With GGA-PBEsol, we obtain for a (1 1 0) slab of tetragonal Sc2ZrZn in P4/mmm (film thickness 9.0 Å) an electron work function of 3.55 eV. Calculations on a (0 1 0) slab of orthorhombic Hf6CoPd2 in Amm2 (film thickness 13.7 Å) with GGA-PBEsol yield an electron work function of 4.26 eV. With GGA-PBEsol, we obtain for a (1 1 0) slab of tetragonal ordered Mg2In2.5Ga0.5 in P4/mmm (film thickness 9.1 Å) an electron work function of 4.03 eV. Calculations on a (101)-oriented film of LaPdBi2 (ca. 8 Å thick, in the ordered crystal's own setting, outermost Bi sites occupied by Pb) with r²SCAN yield an electron work function of 4.17 eV. Calculations on a (1 0 0) slab of monoclinic V6Mo in C2/m (film thickness 4.4 Å) with r²SCAN yield an electron work function of 3.78 eV. Calculations on the (10-10) surface of Y3NiAl3Ge2 in P-62m (17.9 Å film) with HSE12s yield an electron work function of 3.01 eV. With vdW-DF2, we obtain for a (11-20) slab of trigonal Cu2HfP2 in P-3m1 (film thickness 9.4 Å) (remark: doubtful) an electron work function of 4.54 eV. With PBEsol+SOC, we obtain for a (1 1 0) slab of tetragonal ScHfCo2 in P4/mmm (film thickness 4.4 Å) an electron work function of 3.68 eV. Calculations on the (110) surface of Nb2MoCo in Fm-3m (6.6 Å film) with HSE (remark: doubtful) yield an electron work function of 4.52 eV. With r²SCAN, we obtain for a (1 1 0) slab of tetragonal Zr3Au in P4/mmm (film thickness 9.0 Å) an electron work function of 3.85 eV. With GGA-PBEsol, we obtain for a (1 0 0) slab of orthorhombic Mg8Pd2Sn3 in Cmmm (film thickness 8.7 Å) an electron work function of 4.00 eV. Calculations on a (10-10) slab of hexagonal Y3PtGa3Sn2 in P-62m (film thickness 6.3 Å) with GGA-PBEsol (remark: doubtful) yield an electron work function of 3.47 eV. Calculations on a (0 0 1) slab of monoclinic Y4CoPd in C2/c (film thickness 10.2 Å) with r2SCAN+rVV10 yield an electron work function of 3.05 eV. With r2SCAN+rVV10, we obtain for a (11-20) slab of alpha-MoB2 (film thickness 7.5 Å) an electron work function of 5.32 eV. With HSE, we obtain for the (001) surface of YbPdZn in Pnma (15.6 Å film) an electron work function of 2.76 eV. With r2SCAN+D3(BJ), we obtain for a (11-20) slab of trigonal Ru3RhPt2 in P3m1 (film thickness 6.8 Å) an electron work function of 4.75 eV.